Calculated properties

## Rh(CO)₂_ads on rhodium (111)
r2SCAN+rVV10//rev-vdW-DF2 results
remark: the same calculation in rev-vdW-DF2 missed its lab check; the slab's lower magnetic state isn't used
energy of formation from Rh(s), CH₄(g), H₂O(g) and H₂(g): 2.74 eV

## SiHCl2 adsorbed on Si-terminated CoSi2(111) precovered with 5.4 SiCl per nm², 1.12 nm² cell
rev-vdW-DF2 results
remark: this method missed its lab check on clean surfaces
formation energy (gas-phase references: HCl, SiH₄, H₂): -2.22 eV
adsorption energy relative to that on the clean surface (positive = destabilized): 0.41 eV

## interstitial oxygen in amorphous indium zinc oxide (In:Zn = 5:1), E_F = E_c, μ = ½E(O₂), O_a–O_b peroxo species when q = 0, r(O_a–In) = 2.11, 2.17 Å, r(O_b–In) = 2.12, 2.16 Å
DD-PBE0 results
remark: a learned potential made the glass; not checked against measurements, and a related check on crystals missed; one site in one model; includes a lasting rearrangement of the glass
E_f (q = -2): -0.67 eV

## CN adsorbed on the (100) facet of RuAl with Al as the terminating layer
RPBE//rev-vdW-DF2 results
remark: the same calculation in rev-vdW-DF2 missed its lab check
formation energy (gas-phase references: CH₄, NH₃, H₂): 2.21 eV